We ran DFT (PBEsol) on O diffusion along the Σ3 (110) twist grain boundary in bcc Mo (remark: the same calculation in r2SCAN missed its lab check; the saddle lies below the minimum in this method, so it's no true barrier) and found that its activation energy difference relative to bulk diffusion, along the easiest direction is 1.01 eV and its Ea,gb(min) − Ea,bulk + ΔE_seg is -0.47 eV.